First-principles data

Within LAK on r2SCAN geometries, a Ga atom (bonded to 5 O; to 4 O without the defect; 3.10 Å from the defect) at interstitial H (charge -1; as a hydroxyl; nearest metals Ga at 2.3 Å, Ga at 2.6 Å, In at 2.9 Å, Ga at 2.9 Å and Zn at 3.0 Å) in amorphous InGaZnO4 cooled from the melt at 270 K/ps (remark: such values missed their lab check; a learned potential made the glass; metals trap two of the electrons, and in HSE06 such forms are almost never as stable as charge +1; includes a lasting rearrangement of the glass) is found to have a quadrupole interaction constant C_Q of the ⁷¹Ga nucleus of -26.8 MHz.